compound	case	functional	remark	onset of the O K-edge absorption (where the cross-section reaches 0.25 Mb) [eV]	centroid of the O K-edge absorption (over 528 to 548 eV) [eV]	peak energy of the O K-edge absorption (1st of 3 peaks) [eV]	peak energy of the O K-edge absorption (2nd of 3 peaks) [eV]	peak energy of the O K-edge absorption (3rd of 3 peaks) [eV]
low-density amorphous InGaZnO4 (5.53 g/cm³)	O atom (of a hydroxyl; neighbours Ga at 1.91 Å (which has 4 O), Zn at 2.01 Å (4 O), In at 2.41 Å (6 O); H at 0.996 Å; 1.0 Å from the defect) at interstitial H (charge +1; as a hydroxyl; nearest metals Zn at 2.4 Å, Ga at 2.5 Å, Ga at 2.5 Å, In at 2.6 Å and In at 3.0 Å), 1 eV smearing, energy calibration from the experimental ZnO peak position	LAK with a full core hole on r²SCAN geometries	such values missed their lab check; a learned potential made the glass	534.09	539.77	535.5	538.4	541.0